## zincblende gallium(III) arsenide, gallium–vacancy defect pair (Ga(As)–V(As)), q = +1
r2SCAN results
remark: such values missed their lab check; one k-point can split like atoms by about 0.3 eV
mean initial-state As 3d binding energy shift of 2 atoms at 3.4 Å from the defect centre, relative to the pristine crystal: 0.05 eV
mean initial-state As 3d binding energy shift of 2 atoms at 3.5 Å from the defect centre, relative to the pristine crystal: 0.31 eV
mean initial-state As 3d binding energy shift of 2 atoms at 5.0 Å from the defect centre, relative to the pristine crystal: 0.36 eV
mean initial-state As 3d binding energy shift of 2 atoms at 5.1 Å from the defect centre, relative to the pristine crystal: 0.00 eV
initial-state As 3d core-level shift ΔEB with respect to the perfect crystal for the atom at 5.3 Å from the defect centre: 0.19 eV
mean initial-state As 3d binding energy shift of 2 atoms at 5.6 Å from the defect centre, relative to the pristine crystal: 0.37 eV